Simulation summary

Fe2P-type Pt₂Ge by SCAN+rVV10 => volume 15 Å³/atom
Au2 Cu3 Pd3 in Cmmm, no. 65, biaxial ε∥ = +2%, (001) plane by PBEsol => volume 14 Å³/atom
LiMgPdSn-type MnFeCoGa, +1.5% (001) biaxial strain, out-of-plane dimension fixed by MACE-MPA-0 (machine-learned potential) => energy relative to the unstrained cell 5.698 meV/atom, mean in-plane stress, positive in tension 4.898 GPa
Ba2 Bi1 K1 O5 in Immm, no. 71, -1.5% (010) biaxial strain, out-of-plane dimension fixed by SG4 (remark: doubtful) => hole mass (harmonic mean over directions) 1.744 m_e
Al8 As1 N2 P4 Sb1 in Amm2, no. 38, uniaxial strain ε = -1.5% along [001] by HSE06 => calculated band gap 0.0 eV
Au1 In2 Ni3 in P6/mmm, no. 191, biaxial ε∥ = -0.8%, (0001) plane by r2SCAN => volume 16 Å³/atom
CaPb3Ge2O8 in C2, -0.5% uniaxial strain along [010] by HSE06 => calculated smallest direct gap 4.115 eV, hole mass (harmonic mean over directions) 1.511 m_e, energy relative to the unstrained cell 0.116 meV/atom, uniaxial stress, positive in tension -0.483 GPa
Mg2 Mn1 N3 in P-1, no. 2 by HSE06 => magnetic moment 0.0 μB/atom
C₁₀H₁₈Br₂N₄S₂Sn in P-1, no. 2, at 6 gigapascals by HSE06+D3(BJ) => calculated smallest direct gap 4.529 eV
Eu1 Pd2 Si2 in P4/nmm, no. 129 by HSEsol => volume 18 Å³/atom
Co1 Ge1 Si1 in Pnma, no. 62, uniaxial strain ε = +1% along [010] by PBEsol => volume 14 Å³/atom
Y2CoMnCSi2 in Cm, -2% uniaxial strain along [001] by PBEsol => density of states within about 0.2 eV of the Fermi level 0.438 states/eV per atom, energy relative to the unstrained cell 3.394 meV/atom, uniaxial stress, positive in tension -3.800 GPa
Cu1 Pt1 Sn6 in R-3, no. 148, lattice parameters set to PtAgSn₆ values by PBEsol => density of states within about 0.2 eV of the Fermi level 0.464 states/eV per atom
Ge1 Hf3 Si2 Ta3 in P-62m, no. 189 by PET-OMat-S (machine-learned potential) => formation energy -0.5 eV/atom
Ti2Ag3Al3 in Pmmm by MACE-MPA-0 (machine-learned potential) => formation energy -0.2 eV/atom
Cd2 Li2 Rb1 Te4 Tl1 in C222, no. 21 by r2SCAN (remark: without LO-TO splitting) => highest zone-center phonon 302 cm-1
F6 Tl1 U1 in R-3, no. 148 by SevenNet-0 (machine-learned potential) => bulk modulus 14 GPa
Ca1 Cl6 In2 Sr1 in R3, no. 146 by r2SCAN => electron effective mass 0.81 m_e
Pb2 Pt2 Zn1 in P-3m1, no. 164 by TM => calculated band gap 0.0 eV
F8 Ni1 Sn2 Sr1 in P2/m, no. 10 by r2SCAN => magnetic moment 0.2 μB/atom
C1 In1 N1 Nb1 in P-6m2, no. 187 by RPA@r2SCAN => formation energy 0.1 eV/atom
Ni1 Sb2 U1 in P4/nmm, no. 129 by HISS (remark: not the ground state) => density of states within about 0.2 eV of the Fermi level 0.298 states/eV per atom, spin polarisation near the Fermi level 6.91 %, largest spin moment on one atom 1.931 μB
C5 Si3 Ta1 V1 in P3m1, no. 156 by PBEsol => volume 11 Å³/atom
NiPd2CuSn4 in C2/m by r2SCAN => density 8.882 g/cm³, mean distance to the nearest neighbour 2.607 Å, lattice constant a 12.75 Å, lattice constant b 4.045 Å, lattice constant c 7.009 Å, β of the conventional cell 123.1 °
Lu in P63/mmc, -0.75% uniaxial strain along [11-20] by HSE06 => density of states within about 0.2 eV of the Fermi level 1.557 states/eV per atom, mean Fermi velocity 3.159 10⁵ m/s, energy relative to the unstrained cell 0.278 meV/atom, uniaxial stress, positive in tension -0.453 GPa
Mg5 Zr3 in I4/mmm, no. 139 by EAM (force field) => volume 21 Å³/atom
Cl4 Cs2 O2 U1 in C2/m, no. 12, +4.5% (010) biaxial strain, out-of-plane dimension fixed by r2SCAN => mean distance to the nearest neighbour 2.575 Å, shortest distance from Cs to its first shell of neighbours 3.537 Å, longest distance from Cs to its first shell of neighbours 3.938 Å
Al2 Cu1 Ni1 in P4/mmm, no. 123, biaxial ε∥ = +1%, (001) plane by PET-OMAD-S (machine-learned potential) => volume 12 Å³/atom
Pb3SSe2 in P-3m1, -1.5% biaxial strain in the (0001) plane by PBEsol => energy relative to the unstrained cell 3.138 meV/atom, mean in-plane stress, positive in tension -1.187 GPa
A15 Ti₃Ir in Pm-3n, no. 223 by HSEsol => density of states within about 0.2 eV of the Fermi level 0.810 states/eV per atom
Nb1 Rh2 Zr2 in Immm, no. 71, lattice parameters set to Zr₂NbCo₂ values by PBEsol => density of states within about 0.2 eV of the Fermi level 0.807 states/eV per atom, shear modulus (Hill average) 52.56 GPa, Young's modulus (Hill average) 148.2 GPa, Poisson's ratio (Hill average) 0.410, longitudinal speed of sound in a polycrystal 5.948 km/s, transverse speed of sound in a polycrystal 2.325 km/s
H12 O9 Te1 Zn1 in R3, no. 146, at 3 gigapascals by r2SCAN => calculated smallest direct gap 4.812 eV